Simulation summary

rev-vdW-DF2 predicts that CH3O(a) → HCHO(a) + H(a) on the Ru(10-11) facet (remark: this method missed its lab check) has an activation energy from the adsorbed reactant of 0.73 eV.